Computed values

With HSE06, we obtain for the (100) surface of Rb2SrSn2Se4 (space group C2/m) (7.9 Å film) a theoretical E_gap of 2.09 eV. Calculations on Ir3 Rh1(1 1 1) surface (space group Pm-3m) (d_slab = 8.8 Å) with HSE06 yield an electron work function of 5.47 eV. With PBEsol+SOC, we obtain for a thin (001)-oriented layer of CmAs (thickness ≈ 12 Å, Sn substituted for the outermost Cm) a net magnetic moment μ of 1.63 Bohr magnetons per atom. Calculations on a neutral Pt-on-Co antisite defect in Co2 Pt1 Y5 (space group Fmmm) (32-site supercell, all Δμ = 0 relative to the elemental phases) with HSE06 (remark: doubtful: it includes the strain energy of another functional's geometry) yield a formation enthalpy of -3.04 eV. Calculations on ScZrZn2 (space group P4/mmm) with PBEsol yield a D(E) averaged from about 0.2 eV below to about 0.2 eV above EF of 0.908 states/eV per atom, a Fermi-surface average of vF of 2.145 10⁵ m/s, a Hill shear modulus of 42.63 GPa, a Hill-averaged Young's modulus of 111.8 GPa, an elastic tensor component C11 of 125.6 GPa and an elastic tensor component C12 of 83.87 GPa. With N12, we obtain for Hf2AlC MAX phase(11-20) surface (d_slab = 8.1 Å) a D(E) averaged from about 0.2 eV below to about 0.2 eV above EF of 0.703 states/eV per atom. Calculations on a N substitutional on C (site 3 of 5) in C5 Nb1 Si3 Ta1 (space group P3m1) (6.67% N substitution) with PBEsol yield a D(E) averaged from about 0.4 eV below to about 0.4 eV above EF of 0.264 states/eV per atom. Calculations on ordered MgAs1.75P0.25 (space group P1) with r2SCAN yield an electron band mass of 0.47 mₑ. With r²SCAN+SOC, we obtain for Ir1 Rh2 Zn3 Zr3(10-10) surface (space group P-62m) (d_slab = 18.8 Å) (remark: doubtful: it includes the strain energy of another functional's geometry) a surface energy per unit area of 1.93 J m-2. Calculations on Co5 Pt6 W1(0 1 0) surface (space group Cmmm) (d_slab = 11.3 Å) with r²SCAN+rVV10 yield a net magnetic moment μ of 0.84 Bohr magnetons per atom. With HSE06, we obtain for B2 Pb1 Se4(1 0 0) surface (space group I422) (d_slab = 11.1 Å) a theoretical smallest direct gap of 2.351 eV. With PBEsol, we obtain for In4 Mg4 Sn1(0 0 1) surface (space group I4/mmm) (d_slab = 6.6 Å) a surface energy per unit area of 0.67 J m-2. Calculations on C4 Mo2 Si1 Ti1(11-20) surface (space group P3m1) (d_slab = 8.3 Å) with EV93 yield an ionisation energy of 3.70 eV. With r2SCAN, we obtain for Hf5MnRh4 (space group P4/mmm) a lowest zone-center optical phonon frequency (negative if imaginary) of 38.30 cm^-1. With OFR2, we obtain for Ru5 Sc4 W1(1 0 1) surface (space group P4/mmm) (d_slab = 12.3 Å) an electron work function of 3.47 eV. Calculations on a Cd substitutional on Cu in elpasolite Rb2NaCuF6 (on 1 of 4 sublattice sites) with DD-r²SCANH yield a theoretical widest band gap in the vicinity of the Fermi level of 4.241 eV, a theoretical highest occupied to lowest unoccupied eigenvalue gap of 0.000 eV, a net μ_spin per cell of 5 Bohr magnetons and a largest atomic spin magnetic moment of 1.348 Bohr magnetons. With OFR2, we obtain for Al12 Nb3 Ti1 (space group Im-3m) an enthalpy of formation of -0.32 eV atom⁻¹. Calculations on Sb substituting for Te (site 1 of 3) in CdZn4Se2Te3 (space group Cm) (16.7% Sb) with rVV10 yield a theoretical widest band gap in the vicinity of the Fermi level of 0.269 eV and a theoretical highest occupied to lowest unoccupied eigenvalue gap of 0.000 eV. With vdW-DF-cx, we obtain for a neutral Ti-on-Al antisite defect in Al1 Sb2 Ti5 (space group C2/c) (32-site supercell, all Δμ = 0 relative to the elemental phases) (remark: doubtful: it includes the strain energy of another functional's geometry) a formation enthalpy of 1.78 eV. Calculations on a S substitutional on O (site 7 of 8) in Ag1 Nb3 O8 (space group Cm) (on 1 of 24 sublattice sites) with PBEsol yield an energy of substitution of 3.68 eV. With PET-OMat-S (machine-learned potential), we obtain for Sc substituting for Ti (site 1 of 2) in NbTi2Si3C6 (space group P3m1) (1 in 6) an energy of substitution of 0.57 eV. With LDA, we obtain for Zr3AlC2 MAX phase (space group P63/mmc) a D(E) averaged from about 0.4 eV below to about 0.4 eV above EF of 0.329 states/eV per atom. With optB88-vdW, we obtain for the (001) surface of LaSbO4 (space group I41/a) (11.6 Å film) an ionisation energy of 7.06 eV. With HSE06, we obtain for Ge1 Se1 Te1 (space group P21/m) (remark: doubtful: it includes the strain energy of another functional's geometry) an enthalpy of formation of -0.08 eV atom⁻¹.